Task: estimate the r²SCAN molecular dynamics result for the recoil ejection of AlF from the surface of rearranged form of amorphous Al2O3 with F, then modified (O replaced by 2 F: 1.8 per nm²) (outward normal recoil of the entire AlF group, E = 13.15 eV (1 Al-O + 3 Al-F bonds to the substrate, Al depth 1.46 Å from the topmost atom), 1.11 nm² lateral cell, 0 K, 1 trajectory, ejected fragment = kicked atoms + ligands carried along − any that split off) (remark: a learned potential made the glass).
Answer: m_sph of the departing fragment at t = 7.32 fs 0.00 Bohr magnetons, m_sph of the departing fragment at t = 15.04 fs 0.00 Bohr magnetons, m_sph of the departing fragment at t = 23.94 fs 0.00 Bohr magnetons, m_sph of the departing fragment at t = 38.11 fs 0.00 Bohr magnetons, m_sph of the departing fragment at t = 55.69 fs 0.07 Bohr magnetons and m_sph of the departing fragment at t = 76.81 fs 0.22 Bohr magnetons